formula, space group, method, result
Al4BN4As, R3m, MACE-MPA-0 (machine-learned potential), C44 3.19 GPa; Poisson's ratio (Voigt–Reuss–Hill average) 0.395
Zn5Pd4Ru, P4/mmm, PET-MAD-S 1.6 (machine-learned potential), C44 83.93 GPa; Poisson's ratio (Voigt–Reuss–Hill average) 0.400
TaZrScO6, P-31c, SevenNet-0 (machine-learned potential), C44 74.79 GPa; Poisson's ratio (Voigt–Reuss–Hill average) 0.298; polycrystalline longitudinal elastic wave velocity v_l 6.358 km/s; v_t (polycrystal) 3.409 km/s; Θ_D (elastic) 488.7 K
Mo4Ru2Nb3, P-3m1, MACE-MPA-0 (machine-learned potential), C44 84.31 GPa; Poisson's ratio (Voigt–Reuss–Hill average) 0.372; polycrystalline longitudinal elastic wave velocity v_l 6.165 km/s; v_t (polycrystal) 2.779 km/s; Θ_D (elastic) 369.4 K